DFT results

When thermal ALD of Mo3Si on Si-terminated Mo3Si(110) using Mo(PF3)6, SiHCl3 and H2 in sequence (doses: 10 Pa for 2 s then 100 Pa for 10 s then 100 Pa for 10 s, with 5 s purges) is calculated with a mean-field microkinetic model on rev-vdW-DF2 (worse than guessing on published processes) (remark: this model missed its lab check; no growth of Mo3Si; that may be false, as this functional puts deposition too far uphill), the net per-cycle Mo growth at 100 °C is 0.00 atoms/nm², the net per-cycle Si growth at 100 °C is 0.00 atoms/nm², the net per-cycle Mo growth at 200 °C is 0.00 atoms/nm², the net per-cycle Si growth at 200 °C is 0.00 atoms/nm², the net per-cycle Mo growth at 300 °C is 0.00 atoms/nm² and the net per-cycle Si growth at 300 °C is 0.00 atoms/nm².
When thermal ALD of Mo on Mo(110) from Mo(CH2CHCH2)4, then HCHO (doses: 10 Pa for 2 s then 100 Pa for 10 s, with 5 s purges) is calculated with a mean-field microkinetic model on rev-vdW-DF2 (worse than guessing on published processes) (remark: this model missed its lab check; the precursor already loosens a ligand as it lands; the model has no sink for the precursor's carbon, so any that stays limits growth; saturation is unsure, as dense layers rebuild the surface; no growth of Mo, with solid C favoured; that may be false, as this functional puts deposition too far uphill), the net per-cycle Mo growth at 100 °C is 0.00 atoms/nm², the net per-cycle Mo growth at 200 °C is 0.00 atoms/nm² and the net per-cycle Mo growth at 400 °C is 0.00 atoms/nm².
We ran a mean-field microkinetic model on rev-vdW-DF2 (worse than guessing on published processes) on thermal ALD of MoSi2 on Si-terminated tetragonal MoSi2(112) using MoBr4, SiH4 and H2 in sequence (doses: 10 Pa for 2 s then 100 Pa for 10 s then 100 Pa for 10 s, with 5 s purges) (remark: this model missed its lab check; growth from the precursor alone may be false; some by-products' volatility is assumed; saturation is unsure, as dense layers rebuild the surface; no growth of MoSi2, with solid MoBr2 favoured; that may be false, as this functional puts deposition too far uphill) and found that its net per-cycle Mo growth at 100 °C is 0.00 atoms/nm² and its net per-cycle Si growth at 100 °C is 0.00 atoms/nm².